{"formula": "rhombohedral NiMnF6", "sg": "R-3", "xc": "r2SCAN+U", "maximum phonon frequency [cm^-1]": 710, "highest longitudinal-optic mode frequency at the Brillouin zone centre [cm^-1]": 707, "average phonon wavenumber [cm^-1]": 327, "Debye temperature from the first moment of the phonon density of states [K]": 628, "maximum phonon gap [cm^-1]": 110, "energy of zero-point lattice vibrations [meV per atom]": 60.9}
{"formula": "cubic ordered In0.75Al0.25Sb", "sg": "P-43m", "xc": "r2SCAN+rVV10", "maximum phonon frequency [cm^-1]": 301, "highest longitudinal-optic mode frequency at the Brillouin zone centre [cm^-1]": 300, "average phonon wavenumber [cm^-1]": 137, "Debye temperature from the first moment of the phonon density of states [K]": 263, "maximum phonon gap [cm^-1]": 98, "energy of zero-point lattice vibrations [meV per atom]": 25.5}
{"formula": "tetragonal BiCrTiO6", "sg": "P42nm", "xc": "r2SCAN+U", "maximum phonon frequency [cm^-1]": 743, "average phonon wavenumber [cm^-1]": 373, "Debye temperature from the first moment of the phonon density of states [K]": 715, "maximum phonon gap [cm^-1]": 30, "energy of zero-point lattice vibrations [meV per atom]": 69.3, "specific heat capacity at constant volume c_V (T = 298 K) [J/g·K]": 0.417}
{"formula": "M'-LuTaO4", "sg": "P2/c", "xc": "DFT (r2SCAN)", "maximum phonon frequency [cm^-1]": 834, "highest longitudinal-optic mode frequency at the Brillouin zone centre [cm^-1]": 830, "average phonon wavenumber [cm^-1]": 361, "Debye temperature from the first moment of the phonon density of states [K]": 693, "maximum phonon gap [cm^-1]": 0, "energy of zero-point lattice vibrations [meV per atom]": 67.2}
{"formula": "tetragonal Ca5Ge3H", "sg": "I4/mcm", "xc": "DFT (r2SCAN)", "maximum phonon frequency [cm^-1]": 894, "average phonon wavenumber [cm^-1]": 222, "Debye temperature from the first moment of the phonon density of states [K]": 426, "maximum phonon gap [cm^-1]": 578, "energy of zero-point lattice vibrations [meV per atom]": 41.3, "specific heat capacity at constant volume c_V (T = 298 K) [J/g·K]": 0.473}
{"formula": "monoclinic NaB(OH)4", "sg": "P21/c", "xc": "r2SCAN+rVV10", "maximum phonon frequency [cm^-1]": 3784, "highest longitudinal-optic mode frequency at the Brillouin zone centre [cm^-1]": 3784, "average phonon wavenumber [cm^-1]": 988, "Debye temperature from the first moment of the phonon density of states [K]": 1895, "maximum phonon gap [cm^-1]": 1919, "energy of zero-point lattice vibrations [meV per atom]": 183.7}
{"formula": "orthorhombic Hg(NO3)I", "sg": "Pnma", "xc": "r2SCAN+rVV10", "maximum phonon frequency [cm^-1]": 1423, "highest longitudinal-optic mode frequency at the Brillouin zone centre [cm^-1]": 1419}
{"formula": "monoclinic Cu2WO5", "sg": "C2/m", "xc": "DFT (r2SCAN)", "maximum phonon frequency [cm^-1]": 1002, "highest longitudinal-optic mode frequency at the Brillouin zone centre [cm^-1]": 1002, "average phonon wavenumber [cm^-1]": 351, "Debye temperature from the first moment of the phonon density of states [K]": 674, "maximum phonon gap [cm^-1]": 208, "energy of zero-point lattice vibrations [meV per atom]": 65.4}